## orthorhombic Bi₃HgRh₂ in No. 42
DFT (PBE) results
calculated energy gap: 0.00 eV

## BaMg2N2 in P-3m1
HSE06 hybrid DFT results
calculated energy gap: 1.94 eV

## monoclinic As₃BiCd₂Cl₄ in No. 6
an optimally tuned hybrid with spin-orbit coupling results
calculated energy gap: 1.35 eV

## tetragonal HSeTl in No. 87
G0W0 with spin-orbit coupling results
calculated energy gap: 1.37 eV

## cubic Ag₃Br₄Cu in No. 215
HSE06 hybrid DFT results
calculated energy gap: 2.11 eV

## tetragonal AuNdSb₂ in No. 129
r²SCAN+rVV10 results
remark: 4f levels left out
calculated energy gap: 0.00 eV

## cubic AgNaSb in No. 216
r2SCAN meta-GGA results
calculated energy gap: 0.00 eV

## beta-scandium oxide hydroxide
GW (G0W0@r²SCAN) results
calculated energy gap: 7.29 eV